{"compound": "Al3Sc", "space_group": "Pm-3m", "system": "L1_2, 8 GPa constant pressure, tensile load along [100], other stress components relaxed, stress and strain referenced to the state under pressure", "method": "r2SCAN meta-GGA", "remark": "past the first instability in r2SCAN", "deformation enthalpy at 32.5% elongation [meV atom⁻¹]": 594.1, "deformation enthalpy at 35% elongation [meV atom⁻¹]": 653.9, "deformation enthalpy at 37.5% elongation [meV atom⁻¹]": 713.0, "deformation enthalpy at 40% elongation [meV atom⁻¹]": 771.8, "deformation enthalpy at 42.5% elongation [meV atom⁻¹]": 830.2, "deformation enthalpy at 45% elongation [meV atom⁻¹]": 888.6}
{"compound": "Co", "space_group": "P6_3/mmc", "system": "constant hydrostatic P = 8 GPa, tension ∥ [0001], other σij relaxed, σ and ε referenced to the state under P alone", "method": "DFT (PBEsol)", "deformation enthalpy at 1% elongation [meV atom⁻¹]": 1.5, "deformation enthalpy at 2.5% elongation [meV atom⁻¹]": 8.7, "deformation enthalpy at 5% elongation [meV atom⁻¹]": 32.7, "deformation enthalpy at 7.5% elongation [meV atom⁻¹]": 69.1, "deformation enthalpy at 10% elongation [meV atom⁻¹]": 115.7}